DFT results

A pair made of a germanium-for-aluminum substitution and a native oxygen interstitial in α-alumina [R-3c, #167] (defect charge of -3) was studied in r2SCAN meta-GGA, where its QTAIM charge of a single O atom 2.6 Å away from the defect centre equals -1.61 e, its QTAIM charge of a single Al atom 2.7 Å away from the defect centre equals 2.51 e, its QTAIM charge of a single O atom 3.1 Å away from the defect centre equals -1.69 e, its QTAIM charge of a single O atom 3.4 Å away from the defect centre equals -1.67 e, its QTAIM charge of a single O atom 3.5 Å away from the defect centre equals -1.62 e and its QTAIM charge of a single Al atom 3.7 Å away from the defect centre equals 2.52 e. Within r2SCAN meta-GGA, an arsenic-for-hafnium substitution in monoclinic hafnium oxide (defect charge of -1) is found to have an O Bader charge (mean of 2 atoms, 1.8 Å from defect centre) of -1.27 e, a QTAIM charge of a single O atom 1.9 Å away from the defect centre of -1.27 e, an O Bader charge (mean of 3 atoms, 2.6 Å from defect centre) of -1.30 e, a QTAIM charge of a single O atom 2.7 Å away from the defect centre of -1.31 e, a QTAIM charge of a single Hf atom 3.1 Å away from the defect centre of 2.63 e and a Hf Bader charge (mean of 2 atoms, 3.4 Å from defect centre) of 2.65 e. Within r2SCAN on r2SCAN+rVV10 geometries, a surface O atom (bonded to H and 2 Mo; donating an H bond to O; 0.5 Å above the adsorbate-free surface's top heavy atom) beside reacted HCOOH (split into CHO2 (on Mo) and H (on O)) on p(2×1)-O/Mo(110) (0.5 ML, threefold hollow) (θ = 0.89 nm⁻²) (remark: other products may be lower) is found to have an atoms-in-molecules (AIM) charge on O in the ground state of -1.22 e and a final-state partial charge on O from Bader analysis, including the charge of the core hole of -0.82 e. Within r2SCAN on r2SCAN+rVV10 geometries, an O atom (in C6H15O3Si; bonded to C and Si, and to Al of the surface) of reacted Si(OEt)4 (split into C6H15O3Si (on Al and Ru) and C2H5O (on Al and Ru)) on clean (110)-oriented RuAl surface (θ = 1.00 nm⁻²) (remark: other products may be lower) is found to have an atoms-in-molecules (AIM) charge on O in the ground state of -1.47 e, a final-state partial charge on O from Bader analysis, including the charge of the core hole of -0.88 e and an adsorbate Bader electron gain in the core-hole state (overstates charge transfer) of 0.57. Within r2SCAN on r2SCAN+rVV10 geometries, an O atom (in C3NiO3; bonded to C; one of 3 alike) of reacted Ni(CO)4 (split into C3NiO3 (on Ni and Si) and CO (on Ni)) on bare (010) surface of NiSi (space group Pnma, b < a and b < c) (θ = 0.89 nm⁻²) (remark: the thin slab distorts; the surface is metastable, as it has a lower form; other products may be lower) is found to have an atoms-in-molecules (AIM) charge on O in the ground state of -1.14 e, a final-state partial charge on O from Bader analysis, including the charge of the core hole of -0.72 e, an adsorbate Bader electron gain in the core-hole state (overstates charge transfer) of 0.89 and a highest minus lowest initial-state O 1s core-level shift (CLS) among like atoms of 0.33 eV. A surface O atom (bonded to 3 Ru, and to Hf of the adsorbate; 0.2 Å above the adsorbate-free surface's top heavy atom) beside the adsorbed product of the step Hf(NMe2)4 → Hf(NMe2)3* + NMe2* on Ru(0001), with a quarter layer of O in hcp hollows (2×2) (coverage 0.99 per nm²) was studied in r2SCAN on r2SCAN+rVV10 geometries (remark: the product may have lower forms), where its atoms-in-molecules (AIM) charge on O in the ground state equals -1.05 e and its final-state partial charge on O from Bader analysis, including the charge of the core hole equals -0.74 e. Within r2SCAN on r2SCAN+rVV10 geometries, an O atom (bonded to H and C, and to Ge of the surface) of intact adsorbed iPrOH on bare (100)-oriented germanium surface with asymmetric dimers in a primitive (2×2) pattern (θ = 0.78 nm⁻²) is found to have an atoms-in-molecules (AIM) charge on O in the ground state of -1.18 e, a final-state partial charge on O from Bader analysis, including the charge of the core hole of -0.78 e and an adsorbate Bader electron gain in the core-hole state (overstates charge transfer) of 0.26. An O atom (in C5H8O2; bonded to C, and to Si of the surface) of reacted acetylacetone (enol) (turned into C6H11O2 (with CH3 from the slab, on Si)) on amorphous SiO<sub>2</sub> surface with Si-CH<sub>3</sub> species at an areal density of 4.1 nm⁻² (θ = 0.69 nm⁻²) was studied in r2SCAN on r2SCAN+rVV10 geometries (remark: one small patch, and a learned potential made the glass; other products may be lower), where its atoms-in-molecules (AIM) charge on O in the ground state equals -1.41 e, its final-state partial charge on O from Bader analysis, including the charge of the core hole equals -0.79 e and its adsorbate Bader electron gain in the core-hole state (overstates charge transfer) equals 0.23.